- CuAlS2 [I-42d], constrained to the CuAlSe2 lattice: PBE directionally averaged hole effective mass (harmonic mean) 0.738 m_e; vs experiment: unstrained CuAlS2 (I-42d): hole mass = 1.1 m_e (single crystal, heavy holes, topmost valence band V1, from exciton translation mass 1.0-1.3, exciton reflectivity analysis)